| compound | case | theory | remark | quadrupole coupling C_Q of ¹⁷O [MHz] |
|---|---|---|---|---|
| a-In–Ga–Zn–O with cation ratio In:Ga:Zn = 2:1:3 | O atom (bonded to 1 In, 1 Ga and 2 Zn; 3.70 Å from the defect) at an O vacancy with two H 3.6 and 3.9 Å away (charge +2; as one H on metal and a hydroxyl; the missing O was bonded to 1 In and 3 Zn; the metals nearest to the vacant site are Zn at 1.7 Å, Zn at 2.2 Å, Zn at 2.2 Å, In at 2.5 Å and Zn at 3.0 Å) | HSE06 on r²SCAN geometries | such values missed their lab check; a learned potential made the glass | -3.24 |